Computed values

Formula & System & Method & Remark & Result \\
\hline
amorphous SiO2 with 4.1 OH per nm² & trimethylaluminium adsorbed on a full inhibitor layer of acetic acid (bound by AcOH + OH* → C2H3O2* + H2O; 3.4 per nm²), 1.45 nm² cell & transition-state theory on r2SCAN+rVV10 & not checked against measurements; one patch of a glass that a learned potential made; the slab has a lower form; with estimated vibrations & Arrhenius activation energy of molecular desorption (250 °C) 1.22 eV; log10 of the prefactor of molecular desorption in s⁻¹ (250 °C) 18.8; log10 of the rate constant of molecular desorption in s⁻¹ (150 °C) 4.3; log10 of the rate constant of molecular desorption in s⁻¹ (250 °C) 7.1; log10 of the rate constant of molecular desorption in s⁻¹ (350 °C) 9.0 \\
a-Al$_2$O$_3$ (7.2 OH/nm²) & (3-aminopropyl)triethoxysilane adsorbed, A = 1.11 nm² per cell & transition-state theory on HSE06-D3(BJ)//r2SCAN+rVV10 & not checked against measurements; crowded by its periodic images; one patch of a glass that a learned potential made; the slab has a lower form & Arrhenius activation energy of molecular desorption (250 °C) 2.20 eV; log10 of the rate constant of molecular desorption in s⁻¹ (150 °C) -4.9; log10 of the rate constant of molecular desorption in s⁻¹ (250 °C) 0.1; log10 of the rate constant of molecular desorption in s⁻¹ (350 °C) 3.5; log10 of the rate constant of molecular desorption in s⁻¹ (450 °C) 5.9 \\
bare Ru(0001) & HCOOH adsorbed, 1.01 nm² cell & transition-state theory on optB88-vdW//r2SCAN+rVV10 & not checked against measurements & Arrhenius activation energy of molecular desorption (250 °C) 0.78 eV; log10 of the rate constant of molecular desorption in s⁻¹ (150 °C) 7.4; log10 of the rate constant of molecular desorption in s⁻¹ (250 °C) 9.2; log10 of the rate constant of molecular desorption in s⁻¹ (350 °C) 10.4; log10 of the rate constant of molecular desorption in s⁻¹ (450 °C) 11.2 \\
non-crystalline Si$_3$N$_4$ with 4.3 surface NH$_2$ and 4.3 surface NH per square nanometer & dicarbonyl(cyclopentadienyl)(ethyl)ruthenium adsorbed on a full inhibitor layer of acetylacetone (enol) (bound by Hacac + NH2* → C5H7O2* + NH3; 3.4 per nm²), less one molecule per cell,, A = 1.16 nm² per cell & transition-state theory on ωB97M-V//r2SCAN+rVV10 & not checked against measurements; one patch of a glass that a learned potential made; the slab has a lower form; with estimated vibrations & Arrhenius activation energy of molecular desorption (250 °C) 0.82 eV; log10 of the rate constant of molecular desorption in s⁻¹ (150 °C) 8.2; log10 of the rate constant of molecular desorption in s⁻¹ (250 °C) 10.1; log10 of the rate constant of molecular desorption in s⁻¹ (350 °C) 11.3 \\
bare W(110) & TaCl5 adsorbed on a full inhibitor layer of aniline (bound by aniline → C6H6N* + ½ H2; 2.0 per nm²), 1.48 nm² cell & transition-state theory on r2SCAN+rVV10 & not checked against measurements; the inhibitors move aside, over an unknown barrier; with estimated vibrations & Arrhenius activation energy of molecular desorption (400 °C) 2.58 eV; log10 of the prefactor of molecular desorption in s⁻¹ (400 °C) 17.8; log10 of the rate constant of molecular desorption in s⁻¹ (250 °C) -7.0; log10 of the rate constant of molecular desorption in s⁻¹ (400 °C) -1.5; log10 of the rate constant of molecular desorption in s⁻¹ (550 °C) 2.0 \\
a-HfO$_2$ (6.7 OH/nm²) & HfCl4 adsorbed on a full inhibitor layer of iodoethane (bound by EtI → C2H5* + I*; 1.7 per nm²), less one molecule per cell,, A = 1.19 nm² per cell & transition-state theory on r2SCAN+rVV10 & not checked against measurements; one patch of a glass that a learned potential made; with estimated vibrations & Arrhenius activation energy of molecular desorption (250 °C) 2.49 eV; log10 of the prefactor of molecular desorption in s⁻¹ (250 °C) 18.1; log10 of the rate constant of molecular desorption in s⁻¹ (150 °C) -11.6; log10 of the rate constant of molecular desorption in s⁻¹ (250 °C) -5.9; log10 of the rate constant of molecular desorption in s⁻¹ (350 °C) -2.1 \\